Calculated properties

compound  space group  system  method  remark  result
MgCuAs(001) surface  P4/nmm, no. 129  t_film = 12.6 Å  GGA-PBE  doubtful  mean density of states in a window of roughly ±0.2 eV centred on E_F 0.090 states/eV per atom
L12 Ni3Ga(111) surface  -  t_film = 8.1 Å  PBE+D2  -  mean density of states in a window of roughly ±0.2 eV centred on E_F 1.003 states/eV per atom; spin polarisation in the vicinity of the Fermi level -38.93 %; highest spin magnetic moment among all atomic sites 0.300 μB
MoP  P-6m2  (11-20) surface, 11.3 Å film  GGA-PBEsol  -  mean density of states in a window of roughly ±0.2 eV centred on E_F 0.697 states/eV per atom
CaCO(100) surface  I4mm, no. 107  t_film = 7.2 Å  GGA-PBEsol  -  mean density of states in a window of roughly ±0.2 eV centred on E_F 0.398 states/eV per atom
ordered Ge0.25Si0.75  C2, no. 5  -  GGA-PBEsol  -  mean density of states in a window of roughly ±0.2 eV centred on E_F 0.107 states/eV per atom
La3Sc  Imm2, no. 44  -  optB88-vdW  -  mean density of states in a window of roughly ±0.2 eV centred on E_F 1.569 states/eV per atom; average electron speed at the Fermi level 2.343 10⁵ m/s
InTe-II(001) surface  -  t_film = 6.3 Å  DFT-LDA  -  mean density of states in a window of roughly ±0.2 eV centred on E_F 0.390 states/eV per atom
VN  P63/mmc  (10-10) surface, 9.5 Å film  GGA-PBEsol  -  mean density of states in a window of roughly ±0.2 eV centred on E_F 0.614 states/eV per atom
MnP-type PtGe(100) surface  Pnma, no. 62  t_film = 11.5 Å  r²SCAN  -  mean density of states in a window of roughly ±0.2 eV centred on E_F 0.319 states/eV per atom
IrPt  -  slab model of the (010) surface, thickness ~8 Å, Ni replacing the outermost Ir atoms  r²SCAN  -  mean density of states in a window of roughly ±0.2 eV centred on E_F 1.233 states/eV per atom; spin polarisation in the vicinity of the Fermi level -7.76 %; highest spin magnetic moment among all atomic sites 0.816 μB
BeNi(110) surface  Pm-3m, no. 221  t_film = 5.5 Å  r²SCAN  -  mean density of states in a window of roughly ±0.2 eV centred on E_F 0.413 states/eV per atom
Ta2PdSe6  C2/m, no. 12  2D sheet, 2 monolayers  DFT-LDA  -  mean density of states in a window of roughly ±0.2 eV centred on E_F 0.144 states/eV per atom